First-principles data

r2SCAN meta-GGA gives Ru on Si's site in diamond cubic Si (Fd-3m) (neutral) a Ru displacement from the ideal lattice site of 0.00 angstrom.